Calculated properties

Formula	Symmetry	System	Theory	Result
Y2CoIn	P4/mmm, #123	-	DFT (r2SCAN)	density ρ 6.31 g cm⁻³; decomposition energy (negative if stable) 45 meV atom⁻¹; atomisation energy per atom 4.22 eV atom⁻¹; D(EF) 0.44 per eV per atom
Zn3BeTe4	P3m1	-	r2SCAN+rVV10	density ρ 5.56 g cm⁻³; decomposition energy (negative if stable) 27 meV atom⁻¹; atomisation energy per atom 2.86 eV atom⁻¹
ScCu14Al	P4/mmm, #123	-	DFT (r2SCAN)	density ρ 8.18 g cm⁻³; decomposition energy (negative if stable) 59 meV atom⁻¹; atomisation energy per atom 3.94 eV atom⁻¹; D(EF) 0.30 per eV per atom
Pd2Ta5Mo2N6	R3m, #160	no spin	r2SCAN+rVV10	density ρ 13.32 g cm⁻³; atomisation energy per atom 6.99 eV atom⁻¹; D(EF) 0.518 per eV per atom
ScGeS3	R-3, #148	-	DFT (r2SCAN)	density ρ 3.13 g cm⁻³; decomposition energy (negative if stable) 53 meV atom⁻¹; atomisation energy per atom 4.58 eV atom⁻¹
Lu6Y4Te15	C2/m, #12	-	r2SCAN+D4	density ρ 6.49 g cm⁻³; decomposition energy (negative if stable) 31 meV atom⁻¹
RbSr3N8	P4/nmm	-	r2SCAN+rVV10	density ρ 3.92 g cm⁻³; decomposition energy (negative if stable) 42 meV atom⁻¹; atomisation energy per atom 4.32 eV atom⁻¹; D(EF) 0.27 per eV per atom
Na2Sc3Mg3B10	P3m1, #156	-	r2SCAN+rVV10	density ρ 2.67 g cm⁻³; decomposition energy (negative if stable) 35 meV atom⁻¹; atomisation energy per atom 5.12 eV atom⁻¹; D(EF) 0.19 per eV per atom
Sc4Zr2Cu8Be12Zn3	I4/mmm	-	DFT (LDA)	density ρ 5.70 g cm⁻³; decomposition energy (negative if stable) 20 meV atom⁻¹; D(EF) 0.38 per eV per atom
FeCr7N8	P2/m	-	DFT (r2SCAN)	density ρ 6.18 g cm⁻³; decomposition energy (negative if stable) 25 meV atom⁻¹; atomisation energy per atom 4.96 eV atom⁻¹
ThPdSn	Pnma, #62	-	DFT (LDA)	density ρ 11.31 g cm⁻³; decomposition energy (negative if stable) 39 meV atom⁻¹; D(EF) 0.63 per eV per atom
Cr2GeO6	P42/mnm, #136	-	DFT (r2SCAN)	density ρ 5.36 g cm⁻³; decomposition energy (negative if stable) 32 meV atom⁻¹; atomisation energy per atom 5.13 eV atom⁻¹; D(EF) 0.13 per eV per atom